DFT results

Within optB86b-vdW, MgScSe<sub>2</sub>I (I-4m2) (at 6 GPa) is found to have a theoretical bandgap energy of 1.73 eV.
Within HSEsol, InGaO<sub>3</sub> (R32) (with the lattice vectors of InAlO<sub>3</sub>) is found to have a theoretical bandgap energy of 3.74 eV. As measured, unstrained InGaO3 (β-Ga2O3 type, C2/m) has a band gap of 3.3 eV (approximate).
Within HSE06@PBE, W<sub>2</sub>SSe<sub>3</sub> (P3m1) is found to have a theoretical bandgap energy of 1.24 eV.
ScAlO<sub>3</sub> (R3c) was studied in GW (G0W0@PBE), where its theoretical bandgap energy equals 7.32 eV.